Calculated properties

[scalar-relativistic LDA] single gas-phase pair of neutral Kr and Pt atoms, most stable electronic state found, E = 0 for the dissociated atoms (remark: not checked against measurements; lacks spin-orbit coupling, which matters here): potential energy of interaction with the atoms 1.1 Å apart = 140.3 eV, potential energy of interaction with the atoms 1.2 Å apart = 87.86 eV, potential energy of interaction with the atoms 1.3 Å apart = 55.10 eV, potential energy of interaction with the atoms 1.4 Å apart = 34.27 eV, potential energy of interaction with the atoms 1.5 Å apart = 20.87 eV, potential energy of interaction with the atoms 1.6 Å apart = 12.26 eV
[PBE0-D3(BJ)/SMD//B3LYP-D4 with no outer waters] aqueous half-reaction [VOCl(OH)(H2O)2] + H2O + H⁺ + e⁻ ⇌ [VCl(OH)2(H2O)3] (remark: the same calculation in ωB97M-V/SMD missed its lab check; the method's mean absolute error on like measurements is 0.38 V): E° vs SHE = 0.34 V
[PBE0-D3(BJ)//ωB97X-D3(BJ)] NbOCl → NbO + Cl (gas phase) (remark: not checked against measurements): D_0 = 4.41 eV
[DFT (r2SCAN)] β-Sn STGB with boundary plane (332) and tilt axis [11̄0] (remark: r2SCAN puts another bulk phase lower): largest interstitial void radius, measured to the nearest nucleus = 2.63 Å